Calculated properties

Li2N2C2SO (Pm) / TASK (remark: doubtful) / hole mass (harmonic mean over directions): 1.049 m_e
ordered Rb0.5Na2.5As (Immm) / r2SCAN meta-GGA (remark: doubtful: the gap is so narrow that the bands may be inverted) / hole mass (harmonic mean over directions): 0.184 m_e